crystal	theory	remark	result
amorphous SiO2-La2O3-Nb2O5-Bi2O3 (molar ratio 60.1:16.8:13.3:9.8)	DFT-r2SCAN	a learned potential made the glass	low-frequency dielectric constant 14.5
amorphous SiO2-P2O5-Al2O3 (molar ratio 81.7:12.4:5.9)	DFT-r2SCAN	a learned potential made the glass	low-frequency dielectric constant 4.27
Fe59P21Ta15Co5 glass	DFT-r2SCAN	a learned potential made the glass	density ρ 9.126 g/cc; mean coordination number 12.0; average distance between bonded atoms 2.611 Å; per-atom formation energy -0.152 eV atom⁻¹
amorphous As25Sb15Te35Se25	r2SCAN+rVV10	a learned potential made the glass	density ρ 5.261 g/cc; Young's modulus (Y) 18.4 GPa; mean coordination number 2.48; average distance between bonded atoms 2.648 Å; per-atom formation energy 0.00598 eV atom⁻¹